YAsSe (P4/nmm)
functional: DFT-r2SCAN
density: 6.03 g/cm³
ΔE vs. competing phases: 22 meV per atom
E_coh: 4.81 eV per atom
density of states at the Fermi level: 0.12 per eV per atom

ordered Ga0.5Al0.5Sb (P3m1)
functional: DFT-r2SCAN
density: 4.84 g/cm³
ΔE vs. competing phases: 12 meV per atom
E_coh: 3.12 eV per atom

K2Cd(SeO3)2 (R-3m)
functional: DFT-r2SCAN
density: 4.16 g/cm³
ΔE vs. competing phases: -28 meV per atom
E_coh: 3.67 eV per atom

Cs2KAsO4 (Imm2)
functional: DFT-r2SCAN
density: 4.00 g/cm³
ΔE vs. competing phases: 49 meV per atom
E_coh: 3.88 eV per atom